triclinic Cs$_{2}$SnO$_{2}$ (P$\bar{1}$); SCAN+rVV10 (remark: doubtful: it includes the strain energy of another functional's geometry); E$_{form}$: -1.58 eV atom⁻¹
monoclinic SnS (tin monosulfide) (P2$_{1}$/m), with the lattice vectors of SnSe; r2SCAN+rVV10 (remark: doubtful); electron band mass: 0.27 mₑ; vs measured: unstrained SnS (orthorhombic, Pnma): electron mass 0.45 m_e (density-of-states)
Cd2Hg2SSe3 (P3m1); PET-OMAD-S (machine-learned potential); bulk modulus: 52 GPa
orthorhombic MgTiO$_{3}$ (magnesium titanate) (Cmcm); r2SCAN meta-GGA; density ρ: 4.135 g/cm^3; mean nearest-neighbor separation: 1.976 Å; cell length a: 2.867 Å; b: 9.365 Å; cell length c: 7.188 Å; mean distance between the titanium site and the 6 closest atoms: 1.966 Å; vs measured: MgTiO3 (hexagonal, R-3): density 3.85 g/cm³ (298 K)